Formula; Case; Theory; Remark; Result
H/Si(001)-(2×1); band of the Ge-H stretch of GeH bonded to three Si (one mode per cell) at the reacting site before the step BH3(g) + H* → BH2* + H2(g) (at a surface Ge atom next to Si), lateral cell size 2.4 nm²; r2SCAN+rVV10; -; "average bond length for the stretching mode 1.539 angstrom; Cartesian spring constant between the bonded atoms along the internuclear axis 15.1 eV/Å²"
α-cristobalite SiO2(101) with 4.9 single silanols per nm²; "band of the Si-O stretch of OH bonded to Si (mixed with the motion of the slab's own bonds; the higher in wavenumber of 2 such; one mode per cell) at the reacting site after the step O-H* + Hf(MeCp)2Me(OMe) → O-Hf(MeCp)2(OMe)* + CH4, 1.6 nm² cell"; rev-vdW-DF2; the product may have lower forms; average bond length for the stretching mode 1.620 angstrom
β-Si3N4(0001) with 6.0 NH2 and 6.0 NH per nm²; band of the antisymmetric Si-H stretch of SiH3 bonded to N (one mode per cell) at the reacting site after the step N-H* + SiH3(NiPr2) → N-SiH3* + HNiPr2, 1.5 nm² cell; DFT-PBEsol; the product may have lower forms; average bond length for the stretching mode 1.506 angstrom
hydroxylated α-Al2O3(0001), with 15.3 bridging OH per nm²; band of the O-H stretch of hydrogen-bonded OH bonded to two Al (one mode per cell) at the reacting site after the step O-H* + MoOCl4 → O-MoOCl3* + HCl, 1.4 nm² cell; DFT-PBEsol; the product may have lower forms; average bond length for the stretching mode 0.979 angstrom
AlN(10-10) with all Al on-top sites singly occupied by NH2 and all N on-top sites by H; band of the less bonded N-H stretch of hydrogen-bonded NH2 bonded to Al (one mode per cell) at the reacting site after the step N-H* + SiMe3(NMe2) → N-SiMe3* + HNMe2, lateral cell size 0.9 nm²; r2SCAN+rVV10; the product may have lower forms; "average bond length for the stretching mode 1.009 angstrom; Cartesian spring constant between the bonded atoms along the internuclear axis 42.3 eV/Å²; H-bond length d(H···C) 2.46 angstrom"
dimerized Ge(100) slab (2×1 reconstruction, one terminal H per dimer atom); band of the Ge-H stretch of GeH bonded to three Ge (4 modes per cell) at the reacting site before the step Ge-H* + Hf(NMe2)4 → Ge-Hf(NMe2)3* + HNMe2, lateral cell size 1.3 nm²; r2SCAN+rVV10; -; "average bond length for the stretching mode 1.541 angstrom; Cartesian spring constant between the bonded atoms along the internuclear axis 15.0 eV/Å²"
hydroxylated MgO(111), with 13.1 bridging OH per nm²; band of the O-H stretch of weakly hydrogen-bonded OH bonded to three Mg (3 modes per cell) at the reacting site after the step O-H* + SiMe3(NMe2) → O-SiMe3* + HNMe2, 0.9 nm² cell; r2SCAN+rVV10; the product may have lower forms; "average bond length for the stretching mode 0.952 angstrom; Cartesian spring constant between the bonded atoms along the internuclear axis 53.0 eV/Å²; H-bond length d(H···C) 2.24 angstrom"
H-terminated Si0.5Ge0.5(100)-(2×1) (one H per dimer atom); "band of the Si-H stretch of SiH bonded to two Ge and Si (mixed with the Si-H stretch of SiH bonded to Ge and two Si; 2 modes per cell), lateral cell size 1.2 nm²"; r2SCAN+rVV10; one random arrangement of the alloy; "average bond length for the stretching mode 1.492 angstrom; Cartesian spring constant between the bonded atoms along the internuclear axis 16.2 eV/Å²; fraction of the band's vibrational character from the assigned motion 68 %"
hydroxylated monoclinic HfO2(-111), with 2.3 terminal OH and 2.3 bridging OH per nm²; band of the O-H stretch of OH bonded to Hf (one mode per cell) at the reacting site before the step O-H* + MoO2Cl2 → O-MoO2Cl* + HCl, 1.3 nm² cell; DFT-PBEsol; -; average bond length for the stretching mode 0.972 angstrom
clean Si0.75Ge0.25(001)-2×1; "band of the Si-Si stretch of SiH3 bonded to Si (mixed with the motion of the slab's own bonds; one mode per cell) at the reacting site after the step SiH4(g) → SiH3* + H* (at the two atoms of one dimer (bare Si and bare Si)), lateral cell size 2.4 nm²"; r2SCAN+rVV10; the product may have lower forms; "average bond length for the stretching mode 2.334 angstrom; Cartesian spring constant between the bonded atoms along the internuclear axis 9.1 eV/Å²; fraction of the band's vibrational character from the assigned motion 69 %"
hydroxylated β-Ga2O3(010) slab carrying 5.8 bridging and 5.8 terminal OH groups per square nanometer; "band of the Ga-O stretch of OH bonded to Ga (the highest in wavenumber of 3 such; 4 modes per cell), lateral cell size 1.4 nm²"; DFT-PBEsol; -; average bond length for the stretching mode 1.813 angstrom
amorphous InGaZnO4 with 6.9 OH per nm²; band of the O-H stretch of hydrogen-bonded OH bonded to Ga and In (one mode per cell), 1.2 nm² cell; r2SCAN+rVV10; one small patch, and a learned potential made the glass; "average bond length for the stretching mode 0.983 angstrom; Cartesian spring constant between the bonded atoms along the internuclear axis 40.0 eV/Å²; H-bond length d(H···O) 1.81 angstrom"